| compound | space group | method | result |
|---|---|---|---|
| SrCuScSe3 | No. 62 | r2SCAN meta-GGA | nearest-neighbour Cu–Se distance 2.46 Å; nearest-neighbour Sc–Se distance 2.67 Å; nearest-neighbour Sr–Se distance 3.08 Å |
| Rb3CeAc2Se6 | C2/m | r2SCAN+rVV10 | nearest-neighbour Ce–Se distance 3.02 Å; nearest-neighbour Ac–Se distance 3.12 Å; nearest-neighbour Rb–Se distance 3.45 Å |
| Ta3V2W3 | Immm | r2SCAN meta-GGA | nearest-neighbour V–W distance 2.58 Å; nearest-neighbour Ta–V distance 2.73 Å; nearest-neighbour Ta–W distance 2.78 Å |
| La2YCo2 | C2/c | r2SCAN meta-GGA | dNN(Co–Co) 2.30 Å; nearest-neighbour La–Co distance 2.42 Å; nearest-neighbour Y–Co distance 2.75 Å |
| Ba4SrIn2 | R-3m | r2SCAN meta-GGA | nearest-neighbour Ba–In distance 3.52 Å; nearest-neighbour Ba–Sr distance 3.94 Å |
| Cs3YAc2Se6 | No. 12 | r2SCAN+rVV10 | nearest-neighbour Y–Se distance 2.92 Å; nearest-neighbour Ac–Se distance 3.11 Å; nearest-neighbour Cs–Se distance 3.58 Å |
| Ag3GeBr2F6 | C2/m | r2SCAN meta-GGA | nearest-neighbour Ge–F distance 1.79 Å; nearest-neighbour Ag–F distance 2.47 Å; nearest-neighbour Ag–Br distance 2.58 Å |
| NaPb2LaI8 | P2/m | r2SCAN+rVV10 | nearest-neighbour Pb–I distance 3.13 Å; nearest-neighbour La–I distance 3.16 Å; nearest-neighbour Na–I distance 3.16 Å |